DFT results

| compound | symmetry | theory | result |
|---|---|---|---|
| Tl₂FeCl₂F₂ | C2/m | r2SCAN+U+rVV10 | calculated min. direct gap 3.11 eV; calculated SOC-corrected band gap 2.84 eV |
| cation-ordered rock salt lithium orthoniobate | - | r2SCAN | calculated min. direct gap 4.48 eV |
| MnTc₂O₈ | C2/m | r2SCAN+rVV10 | calculated min. direct gap 1.35 eV |
| rhenium(III) bromide (ReBr₃) | R3̄m | r2SCAN+rVV10 | calculated min. direct gap 1.02 eV; calculated SOC-corrected band gap 0.99 eV |
| Tl2SrTiS4 | Pmn21 | r2SCAN+rVV10 | calculated min. direct gap 2.14 eV; calculated SOC-corrected band gap 2.01 eV |
| SrSI | C2/m | r2SCAN+rVV10 | calculated min. direct gap 2.95 eV; calculated SOC-corrected band gap 2.88 eV |
| Y₆MnGe₂S₁₄ | P3 | r2SCAN | calculated min. direct gap 1.80 eV |
| Ca(NH₂SO₃)₂·4H₂O | C2/c | r2SCAN+rVV10 | calculated min. direct gap 5.55 eV |